Calculated properties

- MgMoN2 [P63/mmc], La substituting for Mo, 1 in 8: r2SCAN-L highest spin moment of any atom 0.177 μB
- orthorhombic TaFeGe [Pnma]: TM density of states N(E) averaged over approximately E<sub>F</sub> ± 0.4 eV 0.720 states/eV per atom
- tetragonal La<sub>5</sub>Zn<sub>4</sub>Al [P4/mmm], (101) surface plane, film thickness 10.9 Å: r2SCAN+SOC density of states N(E) averaged over approximately E<sub>F</sub> ± 0.2 eV 0.892 states/eV per atom
- cubic Ca<sub>12</sub>Sn<sub>3</sub>SiO<sub>4</sub> [Im-3m]: r²SCAN volume per atom 22.1 Å³/atom
- KRhSe2 [P-3m1], (10-10) surface, 13.2 Å film: HSE ionisation energy 4.38 eV
- monoclinic K<sub>2</sub>PbSSe [P2<sub>1</sub>/m], (010) surface plane, film thickness 10.8 Å: optB88-vdW E<sub>vac</sub> − E<sub>CBM</sub> 2.30 eV
- monoclinic BiTe<sub>2</sub> [C2/m], ultrathin sheet, thickness of 3 layers: r2SCAN+rVV10 E<sub>vac</sub> − E<sub>CBM</sub> 3.96 eV
- rhombohedral Ga<sub>4</sub>AlPSb<sub>4</sub> [R3m], (11-20) surface plane, film thickness 4.2 Å: r²SCAN surface energy per unit area 0.45 J/m²
- CrB-type YSi, substitutional Hf impurity at the Y site (Hf<sub>Y</sub>), substituted fraction x = 1/16: HSE substitution energy 0.62 eV
- rhombohedral Pt<sub>3</sub>In<sub>4</sub> [R-3m], substitutional Mg impurity at the In site (Mg<sub>In</sub>) (7-fold site), substituted fraction x = 1/16: PET-OMAD-S (machine-learned potential) substitution energy -0.30 eV
- tetragonal Hf<sub>2</sub>RhZn [P4/mmm], (110) surface plane, film thickness 9.3 Å: GGA-PBEsol work function Φ 4.26 eV
- SrIn2Bi [Pmmn]: HSE calculated electronic band gap 0.00 eV
- tetragonal LaRhGeO [P4/nmm], (100) surface plane, film thickness 4.1 Å: WC (remark: doubtful) work function Φ 4.05 eV
- orthorhombic CaLaNiCu [Amm2]: HSE density of states N(E) averaged over approximately E<sub>F</sub> ± 0.2 eV 0.625 states/eV per atom, Fermi-surface average of v<sub>F</sub> 4.227 10⁵ m/s
- CdZn3S2Te2 [P3m1], Se substituting for Te (site 1 of 2), 1 in 8: vdW-DF3-opt1 (remark: doubtful: it includes the strain energy of another functional's geometry) substitution energy -0.59 eV
- tetragonal Np<sub>2</sub>Pt<sub>2</sub>In [P4/mbm]: MACE-MPA-0 (machine-learned potential) volume per atom 22.5 Å³/atom